Computed values

Q: What does DD-r2SCANH give for Al4 Ge3 P4 Si1 in Cm, No. 8 (biaxial ε$_{∥}$ = +1%, (001) plane)?
A: The theoretical direct band gap is 1.357 eV.

Task: estimate the GW (G₀W₀@r2SCAN) result for Ge4 Si1 Sn1 in Imm2, No. 44 (external pressure of 4.5 GPa).
Answer: theoretical direct band gap 0.766 eV

Q: What does QSGW give for Na2SrSnS4 in I-42m?
A: The theoretical direct band gap is 4.567 eV.
As measured, Na2SrSnS4 (trigonal, R3c) has a band gap of 3.12 eV.

Task: estimate the HSEsol+SOC result for Ga3 K3 S3 Se1 Te2 in P31m, No. 157 (lattice parameters set to Tl$_{3}$Ga$_{3}$S$_{3}$Te$_{2}$Se values) (remark: doubtful: a control may not isolate what it is meant to, or may not be quite as described).
Answer: theoretical direct band gap 0.748 eV

Q: What does M06-2X give for wurtzite MgSe in P63mc (+1.5% biaxial strain in the (11-20) plane, other dimensions held)?
A: The theoretical direct band gap is 5.634 eV.
Experimentally, unstrained MgSe (zincblende, F-43m) has a band gap of 4.0 eV.

Q: What does HSE06 give for Li9 N1 Se3 in Pm$\bar{3}$m, No. 221 (lattice parameters set to Li$_{9}$NS$_{3}$ values)?
A: The theoretical direct band gap is 3.176 eV.

Task: estimate the DD-RSH-CAM result for Ba2 O4 Sn1 in Pbam, No. 55.
Answer: theoretical direct band gap 5.281 eV

Task: estimate the TASK result for Au1 Br2 Cl1 Rb4 in P2/m, No. 10.
Answer: theoretical direct band gap 5.461 eV

Q: What does r2SCAN+D4 give for Rb4 S5 Se1 in Cm, No. 8?
A: The theoretical direct band gap is 1.518 eV.

Q: What does SOGGA11-X give for Al2 In1 P2 Sb1 in Cm, No. 8 (-1.2% [100] uniaxial strain)?
A: The theoretical direct band gap is 3.463 eV.

Q: What does HSE06 give for Cu2CdGeS2Te2 in Fmm2?
A: The theoretical direct band gap is 0.835 eV.

Q: What does HSE06 give for Ag2 Cd1 O4 Si1 in I$\bar{4}$2m, No. 121?
A: The theoretical direct band gap is 1.900 eV.

Task: estimate the DD-r2SCANH result for NaRhS2 in P-3m1.
Answer: theoretical direct band gap 1.955 eV

Task: estimate the HSEsol result for Na2CuAsS4 in I-42m (on the lattice of Na2CuSbS4).
Answer: theoretical direct band gap 1.951 eV

Task: estimate the HSE06 result for As1 Br1 Zn2 in I$\bar{4}$2d, No. 122 (lattice parameters set to Zn$_{2}$PBr values).
Answer: theoretical direct band gap 2.421 eV

Q: What does Hartree-Fock give for Br1 I1 O1 Sr2 in C2/m, No. 12?
A: The theoretical direct band gap is 11.10 eV.